Calculated properties

formula, case, theory, remark, binding energy before reaction (negative if bound) [eV], ΔE_rxn from the separated reactants to the product [eV], "energy of the product at the best site found, relative to the separated reactants [eV]"
clean Si(001) 2×1, "reaction P(SiH3)3(g) → P(SiH3)2* + SiH3* (dissociative adsorption; the two halves go to the two atoms of one dimer) at whichever two nearby dimer atoms give the lowest path (bare Si and bare Si), 2.36 nm² cell", HSE06-D3(BJ)//r²SCAN+rVV10, not checked against measurements, -2.12, -3.02, -3.22